First-principles data

With MS-PBEl, we obtain for Au substituting for Zn in La2CoZnBi in P4/mmm (1 in 6) (remark: doubtful: it includes the strain energy of another functional's geometry) an energy of substitution of 0.03 eV.

Calculations on Sb substituting for Ge in Mn2Ge in P63/mmc (1 in 12) with MACE-MPA-0 (machine-learned potential) yield an energy of substitution of 0.80 eV.

With PBEsol, we obtain for Cd substituting for Pd (site 1 of 2) in D022 NbPd3 in I4/mmm (1 in 27) an energy of substitution of 0.78 eV.

With r2SCAN, we obtain for Cr substituting for Si in Cu2HgSiS4 in Pmn21 (1 in 4) an energy of substitution of 0.35 eV.